Simulation summary

PBEsol gives Mn2Fe2CoNi3 in P4mm (+3% biaxial strain in the (001) plane, other dimensions held) a calculated band gap Eg of 0.00 eV.
PBEsol gives zincblende CHf a calculated band gap Eg of 0.19 eV.